Formula & Space group & Case & experiment & Method & Remark & Result \\
\hline
HfZr3S4Se4 & P3 & Sb substituting for S (next to 1 Hf and 2 Zr), 1 in 12 & - & DD-RSH-CAM & doubtful & computed largest E$_g$ near the Fermi energy 0.542 eV; computed electronic gap between occupied and empty levels 0.542 eV \\
wurtzite gallium monophosphide(11$\bar{2}$0) surface & P6$_3$mc & 7.7 Å thick & GaP (zinc-blende, F-43m): surface energy 1.9 J/m² ((110) face) & PBEsol & - & E$_{surf}$ 0.77 J m⁻² \\
Nb$_3$Ta$_4$(0001) surface & R$\bar{3}$m & 13.2 Å thick & - & v2-sregTM & - & electron work function 4.02 eV \\
Cr$_8$W(110) surface & I4/mmm & 6.1 Å thick & - & PBEsol & - & E$_{surf}$ 3.71 J m⁻² \\
In$_3$Se$_2$(10$\bar{1}$1) surface & R$\bar{3}$m & 10.5 Å thick & - & TM & - & electron work function 4.34 eV \\
CsYbS2 & R-3m & (11-20) surface, 7.9 Å film & - & HSE12s & 4f levels left out & ionization potential 4.83 eV \\
face-centered cubic palladium & - & Ge substitutional, 1-in-27 replacement & - & r²SCAN & - & average DOS within approximately ±0.4 eV of the Fermi level 1.463 states/eV per atom \\
Y4P3Se & I4/mmm & Bi substituting for Y (next to 5 P and 1 Se), 1 in 16 & - & rev-vdW-DF2 & - & average DOS within approximately ±0.4 eV of the Fermi level 0.213 states/eV per atom \\
Au$_4$Ba$_2$GaZn$_3$ & P$\bar{4}$m2 & neutral Zn vacancy (4-fold site), supercell of 30 atoms & - & HSE06 & - & average DOS within approximately ±0.4 eV of the Fermi level 0.415 states/eV per atom \\
CoGa$_4$Rh$_3$(110) surface & P4/mmm & 10.5 Å thick & - & PBEsol & - & E$_{surf}$ 1.49 J m⁻² \\
MgPdPtZr & F$\bar{4}$3m & Zn at the Mg position, 1-in-8 replacement & - & OFR2 & - & average DOS within approximately ±0.4 eV of the Fermi level 0.595 states/eV per atom \\
CaCuO$_6$RuSr & R3 & - & - & PBEsol & - & total magnetic moment per atom 0.10 μB/atom \\